Simulation summary

Formula & Case & Theory & Remark & BE(C 1s) relative to E_vac of the surface prior to adsorption (single-line experimental calibration) [eV] \\
\hline
amorphous SiO2 with 4.1 OH per nm² & C atom (in a molecule with no bond to the surface; bonded to H, 2 C and Hf; one of 8 alike) of intact adsorbed Hf(MeCp)2Me(OMe), coverage 0.69 per nm² & r²SCAN ΔSCF on r²SCAN+rVV10 geometries & its lab check passed, but had no case like this; one small patch, and a learned potential made the glass; the surface is metastable, as it has a lower form & 290.01 \\